Q: What does DFT (PBE) give for MgCdZn2O4 in Pm (+0.8% biaxial strain in the (001) plane)?
A: The distance from zinc to the furthest atom in its first coordination sphere is 2.044 Å and the out-of-plane strain ε_⊥ for the (001) orientation is -0.875 %.

Task: estimate the DFT (PBE) result for ZnHgO₂ in Cmmm, No. 65 (+1.2% uniaxial deformation along [100]).
Answer: distance from zinc to the furthest atom in its first coordination sphere 2.018 Å and average transverse strain -0.355 %

Q: What does r2SCAN meta-GGA give for brannerite-type zinc metavanadate in C2/m, No. 12 (biaxially strained by -1.6% in the (001) plane)?
A: The distance from zinc to the furthest atom in its first coordination sphere is 2.185 Å and the out-of-plane strain ε_⊥ for the (001) orientation is 2.858 %.

Task: estimate the DFT (PBE) result for Bi₂ZnBa₂ in Ibam, No. 72 (biaxially strained by -1.5% in the (010) plane).
Answer: distance from zinc to the furthest atom in its first coordination sphere 2.878 Å and out-of-plane strain ε_⊥ for the (010) orientation 0.717 %